Within r²SCAN, ZrCuGe [P6₃/mmc] (remark: without LO-TO splitting) is found to have a highest optical phonon frequency at Γ of 276 cm⁻¹.